- In–Hg pair (neutral atoms, isolated), lowest-energy state found, classical scattering from the repulsive branch, as a function of c.m. collision energy: scalar-relativistic r²SCAN (remark: not checked against measurements) momentum-transfer cross section (at 100 eV) 5.86 Å², momentum-transfer cross section (at 300 eV) 3.85 Å², momentum-transfer cross section (at 1000 eV) 2.21 Å², momentum-transfer cross section (at 3000 eV) 1.24 Å²
- Br–Ba pair (neutral atoms, isolated), lowest-energy state found, classical scattering from the repulsive branch, as a function of c.m. collision energy: scalar-relativistic CCSD(T) (remark: not checked against measurements; less sure, as one determinant describes the pair poorly) momentum-transfer cross section (at 100 eV) 5.80 Å², momentum-transfer cross section (at 300 eV) 3.48 Å²
- an isolated pair of neutral B and Cl atoms, lowest electronic state found, classical scattering by the repulsive part of the potential, by centre-of-mass energy: scalar-relativistic Hartree-Fock (remark: not checked against measurements) momentum-transfer cross section (at 100 eV) 2.00 Å², momentum-transfer cross section (at 300 eV) 0.970 Å², momentum-transfer cross section (at 1000 eV) 0.380 Å², momentum-transfer cross section (at 3000 eV) 0.138 Å²
- Sc–Cr pair (neutral atoms, isolated), lowest-energy state found, classical scattering from the repulsive branch, as a function of c.m. collision energy: scalar-relativistic CCSD(T) (remark: not checked against measurements; less sure, as one determinant describes the pair poorly) momentum-transfer cross section (at 100 eV) 3.00 Å², momentum-transfer cross section (at 300 eV) 1.81 Å², momentum-transfer cross section (at 1000 eV) 0.975 Å², momentum-transfer cross section (at 3000 eV) 0.467 Å²